First-principles data

crystal & symmetry & theory & result \\
\hline
Ca2Sc2Sb2O & I4/mmm, tetragonal & DFT (r2SCAN) & per-atom electron population of the occupied Sc(3d) states 1.8; occupied Sc 3d band center relative to the Fermi level -2.70 eV; per-atom electron population of the occupied Sb(5s) states 1.7; occupied Sb 5s band center relative to the Fermi level -10.23 eV; per-atom electron population of the occupied Sb(5p) states 4.6; occupied Sb 5p band center relative to the Fermi level -3.31 eV \\
SrCa2Pd2 & C2/c & DFT (r2SCAN) & average Sr Bader charge 1.27 e; average Ca Bader charge 1.18 e; average Pd Bader charge -1.81 e \\
Rb4AuO4 & I4/m, tetragonal & DFT (r2SCAN) & calculated direct band gap 0.15 eV; calculated E_gap with SO coupling 0.09 eV \\
HfZr6Ti2 & P6/mmm & DFT (r2SCAN) & nearest-neighbour Zr–Zr distance 2.79 Å; nearest-neighbour Hf–Hf distance 3.06 Å; nearest-neighbour Ti–Ti distance 3.06 Å \\
FeCrO2F2 & Pmm2 & r2SCAN+U+rVV10 shifted to the HSE06 gap & photon energy at which the direct absorption coefficient reaches 1 μm⁻¹ 3.45 eV; calculated absorption threshold measured from the band-gap energy 0.16 eV; photon energy at which the direct absorption coefficient reaches 10 μm⁻¹ 4.58 eV; direct absorption coefficient at 589 nm 0.00 per μm; ideal solar cell efficiency for a 0.5 μm thick absorber with direct absorption only 1.5 % \\
KTlNiF6 & P-31c & r2SCAN+U & mean Ni spin moment together with the spin it induces in its surroundings 2 Bohr magnetons \\
La3Cu2Sn4 & C2/m & DFT (r2SCAN) & La 5d projected DOS at the Fermi level (states/eV per La atom) 0.98; La 4f projected DOS at the Fermi level (states/eV per La atom) 0.054; Cu 3d projected DOS at the Fermi level (states/eV per Cu atom) 0.081; Sn 5s projected DOS at the Fermi level (states/eV per Sn atom) 0.016; Sn 5p projected DOS at the Fermi level (states/eV per Sn atom) 0.16 \\
CaLaGa2 & Fm-3m & DFT (r2SCAN) & formation energy from the elements -0.6 eV per atom \\